First-principles data

crystal, space group, functional, Mg-site bond length averaged over the 4 nearest neighbours [Å]
ordered Cd0.75Mg0.25Te0.5Se0.5, Pm, GGA-PBEsol, 2.702